DFT results

## BaNiSi2 (space group Pmmn)
r²SCAN results
average Bader charge of Ba: 1.13 e
average Bader charge of Ni: -0.72 e
average Bader charge of Si: -0.21 e

## Cr2PaNpO8 (space group C2)
r2SCAN+U shifted to the HSE06 gap results
absorption threshold for vertical transitions at α = 1 μm⁻¹: 3.15 eV
calculated energy difference ΔE (absorption onset minus band gap): 0.23 eV
absorption threshold for vertical transitions at α = 10 μm⁻¹: 3.77 eV
absorption coefficient at 589 nm from direct transitions: 0.00 per μm
photovoltaic efficiency limit of a 0.5 μm film from direct optical transitions: 2.9 %

## La2RuPdN (space group P4/mmm)
r²SCAN results
DOS(EF): 0.38 per eV per atom

## TiCoPdGa (space group F-43m)
r²SCAN results
interband contribution to ε2 at 3 eV: 19
interband contribution to ε2 at 5 eV: 12

## La6ZnN2 (space group I4/mmm)
r2SCAN+rVV10 results
unscreened Drude plasma energy: 3.66 eV
minimum Drude plasma frequency over polarization directions: 3.05 eV
lowest bulk plasmon energy: 11.13 eV
Q_LSP (−ε′/ε″) at 633 nm: 0.86
solar energy absorption of an opaque layer: 35 %
VLT (10 nm film): 37 %

## La2NiRuB2N2 (space group P-4m2)
r²SCAN results
interband contribution to ε2 at 0.5 eV: 9.7
interband contribution to ε2 at 0.75 eV: 21
interband contribution to ε2 at 1 eV: 14
interband contribution to ε2 at 1.25 eV: 13
interband contribution to ε2 at 1.5 eV: 13
interband contribution to ε2 at 2 eV: 16

## MnGe (space group P63/mmc)
r²SCAN results
heat of formation: -0.12 eV per atom

## BaPbBr4 (space group P4/mmm)
r2SCAN+rVV10 results
electron mass m* in the basal (ab) plane: 0.30 mₑ
effective electron mass in the c direction: 1.0 mₑ

## C9H24Ga2N2 (space group P2/c)
r2SCAN+rVV10 shifted to the HSE06 gap results
RI (long-wavelength limit): 1.63
high-frequency dielectric constant: 2.67
index of refraction at 589 nm: 1.65
long-wavelength birefringence: 0.019
birefringence Δn at 589 nm: 0.022
Abbe's number: 51

## BaSiH6 (space group R-3m)
r2SCAN with spin–orbit coupling results
hole-band spin splitting: 0.00 meV
valence-band spin-splitting constant: 0.00 eV Å
spin splitting ΔCB: 0.00 meV
CB spin-splitting coefficient α: 0.00 eV Å

## ZrTa2N4 (space group Cmcm)
r²SCAN results
mean Zr Bader volume: 10.7 Å³
mean Ta Bader volume: 10.2 Å³
mean N Bader volume: 11.8 Å³

## Zn3Fe9(PO4)8 (space group P-1)
HSE results
calculated band-gap energy: 3.75 eV

## SrLaON (space group R3m)
r²SCAN results
distance between the nearest lanthanum and nitrogen atoms: 2.48 Å
distance between the nearest strontium and oxygen atoms: 2.61 Å

## RbUH2Br8 (space group P-1)
r2SCAN+rVV10 results
4p-projected electron count per Rb site in the occupied bands: 6.0
occupied Rb 4p band center relative to the valence band maximum: -9.77 eV
6d-projected electron count per U site in the occupied bands: 2.5
5f-projected electron count per U site in the occupied bands: 2.8
occupied U 5f band center relative to the valence band maximum: -0.88 eV
1s-projected electron count per H site in the occupied bands: 0.5

## YMg2Au2 (space group P21/m)
r²SCAN results
ε1 at 633 nm: -8.9
imaginary part of the dielectric function at 633 nm: 13

## KCu2Sc3Se6 (space group C2/m)
r²SCAN results
absolute value of the nuclear quadrupole coupling constant of copper: 11.0 MHz
highest-frequency Cu NQR line: 6.10 MHz

## NaCaAlF6·H2O (space group C2/c)
r²SCAN results
formation energy relative to the convex hull: 0.0 meV/atom
cohesive energy (E_coh): 4.77 eV per atom
density: 3.01 g cm⁻³
experiment: density 2.976 g/cm³ (pachnolite, single crystal)

## MgAu4Al (space group C2/m)
r²SCAN results
absolute value of the nuclear quadrupole coupling constant of aluminum: 3.31 MHz
highest-frequency Al NQR line: 0.880 MHz

## Th(BH4)3 (space group Fm-3c)
r²SCAN results
spectral reflectance R(λ) at 450 nm: 3 %
spectral reflectance R(λ) at 550 nm: 0.0 %
spectral reflectance R(λ) at 633 nm: 27 %
spectral reflectance R(λ) at 650 nm: 52 %

## La2YScO6 (space group P21/c)
r²SCAN results
bulk modulus K: 156 GPa

## SrAg2AuIn (space group Imm2)
r²SCAN results
CIELAB lightness L*: 89
redness (a*): 1
CIE 1976 b* coordinate: 4
C*: 4

## NiPd12Au6 (space group R-3)
r²SCAN results
DOS(EF): 0.73 per eV per atom

## Ba2Pd4GaSn (space group P-3m1)
r²SCAN results
average Bader charge of Ba: 1.28 e
average Bader charge of Pd: -0.72 e
average Bader charge of Ga: 0.15 e
average Bader charge of Sn: 0.17 e

## Ba2CuO2F2 (space group I4/mmm)
r2SCAN+U results
2p-projected electron count per F site in the occupied bands: 5.8
occupied F 2p band center relative to the valence band maximum: -3.57 eV

## PtBe12 (space group I4/mmm)
r²SCAN results
ε1 at 633 nm: 4.9
imaginary part of the dielectric function at 633 nm: 16

## Y5Se2S5 (space group C2/m)
r²SCAN results
shear modulus of elasticity: 36.9 GPa
tensile modulus: 95.5 GPa
Poisson's ratio: 0.29
density: 4.43 g cm⁻³
modulus of hydrostatic compression: 76.4 GPa
AU: 0.54

## BaMg4Zn (space group Pmma)
r²SCAN results
interband contribution to ε2 at 0.5 eV: 65
interband contribution to ε2 at 0.75 eV: 35
interband contribution to ε2 at 1 eV: 34
interband contribution to ε2 at 1.25 eV: 37
interband contribution to ε2 at 1.5 eV: 27
interband contribution to ε2 at 2 eV: 22

## Nb12RuAu3 (space group Pmmm)
r²SCAN results
unscreened Drude plasma energy: 2.61 eV
minimum Drude plasma frequency over polarization directions: 2.51 eV
lowest bulk plasmon energy: 15.39 eV
Q_LSP (−ε′/ε″) at 633 nm: 0.24
solar energy absorption of an opaque layer: 32 %
VLT (10 nm film): 12 %

## Ac2Cu2O5 (space group C2/m)
r2SCAN shifted to the HSE06 gap results
refractive index (589 nm, 51° from c): 1.97
index of refraction at 34° to the a-axis for a wavelength of 589 nm: 2.26
refractive index nb at 589 nm: 3.28

## BaRuInGa2 (space group P4/mmm)
r²SCAN results
CIELAB lightness L*: 73
redness (a*): 2
CIE 1976 b* coordinate: 0.00
C*: 2

## KAl9O14 (space group P21/c)
r2SCAN shifted to the HSE06 gap results
absorption threshold for vertical transitions at α = 1 μm⁻¹: 6.50 eV
calculated energy difference ΔE (absorption onset minus band gap): 0.44 eV
absorption threshold for vertical transitions at α = 10 μm⁻¹: 7.62 eV
absorption coefficient at 589 nm from direct transitions: 0.00 per μm
photovoltaic efficiency limit of a 0.5 μm film from direct optical transitions: 0.0 %

## CaCuSbTe3 (space group P21/m)
r2SCAN+rVV10 results
occupied Te 5s band center relative to the valence band maximum: -11.44 eV
5p-projected electron count per Te site in the occupied bands: 4.7
occupied Te 5p band center relative to the valence band maximum: -2.94 eV